DFT results

Calculations on zinc titanium nitride (No. 26) with r²SCAN yield a magnetization M of 0.00 μB/atom.
Calculations on MgZnAl₂GeTe₃ (No. 4) (carriers: holes) with HSE06 with spin-orbit coupling where it matters, at 300 K yield a m*_DOS,h (HSE06) of 0.61 m_0.
Calculations on TaMo₂Te₄ (No. 2) with r²SCAN yield a ρ of 7.83 g/cm^3, an energy above the convex hull of competing phases of 35 meV per atom, an E_coh per atom of 4.35 eV per atom and a density of states at the Fermi energy of 0.31 per eV per atom.
With r²SCAN, we obtain for Sc₂GeTe (No. 63) a weighted surface energy γ̄ (Wulff shape) of 0.29 J/m², an area fraction of the dominant facet family in the Wulff shape of 70 %, an ECS flatness of 4.84, an elongation ratio of the Wulff shape of 1.01, a sphericity (Wulff construction) of 0.61 and a formation energy E_f of 5 nm NPs of -1.030 eV per atom.
Calculations on CsK₂Mg₃F₉ (No. 63) with r2SCAN+rVV10 yield a ρ of 3.71 g/cm^3, an energy above the convex hull of competing phases of 22 meV per atom and an E_coh per atom of 4.65 eV per atom.
Calculations on BiMgSbO₆ (No. 102) with r2SCAN+rVV10 yield a ΔHf of -1.74 eV per atom.
Calculations on the (112̄) facet of Bi₄Sc₃InO₁₆ (No. 3) with r²SCAN yield a surface formation energy of 1.06 J/m².
Calculations on the (01-15) surface of LiAg2GaAl2O6 (R-3m) with r²SCAN yield a surface formation energy of 1.02 J/m².
Calculations on Ba₆MgNi₂W₃O₁₈ (No. 139) (face: (0 0 1)) with r²SCAN yield an OER overpotential of 0.82 V, a Gibbs free energy change for converting adsorbed OH to adsorbed O of 2.05 eV and an OH* binding free energy ΔG_OH of 0.40 eV.
With r²SCAN, we obtain for Cs₈Zr₄Ti₁₀TaSiAsO₃₅ (No. 1) an average volume per atom of 17.9 Å^3/atom.
With r²SCAN, we obtain for Sc₃Se₃S (No. 214) an average volume per atom of 22.0 Å^3/atom.
With r²SCAN, we obtain for ThNp₃O₈ (No. 221) a ΔHf of -3.80 eV per atom.